Calculated properties

formula & case & theory & remark & distance from the Cl atom to its nearest neighbour, Dy (charge 0) [Å] & distance from the Cl atom to its nearest neighbour, Dy (charge -1) [Å] \\
\hline
C-type dysprosium sesquioxide & interstitial Cl atom (Cl$_{i}$) & HSE & the guest may have taken a host atom's site & 2.46 & 2.44 \\